r2SCAN0 run on Cs2Mg2Zn6As3P3 (C2) (remark: doubtful: it includes the strain energy of another functional's geometry) finished: mixing energy relative to CsMgZn3As3 and CsMgZn3P3 in the Pmm2 structure = 2.682 meV/atom